* low-density non-crystalline InGaZnO4 (mass density 5.24 g/cm³), O atom (neighbours Ga at 1.81 Å (which has 4 O), Zn at 1.99 Å (3 O), In at 2.11 Å (5 O); 3.18 Å from the defect) at an O vacancy holding one H (charge 0; as H on metal; the missing O was bonded to 1 Ga and 2 Zn; nearest metals Ga at 1.7 Å, Zn at 1.8 Å, Zn at 1.8 Å, In at 3.1 Å and Zn at 3.5 Å): HSE06 on r²SCAN geometries (remark: not checked against measurements; a learned potential made the glass; it may ionize in a larger cell; this form is never the stable one in HSE06) isotropic ¹⁷O hyperfine coupling -59.9 MHz, principal ¹⁷O hyperfine value (smallest in size) -51.7 MHz, principal ¹⁷O hyperfine value (middle in size) -51.8 MHz, principal ¹⁷O hyperfine value (largest in size) -76.1 MHz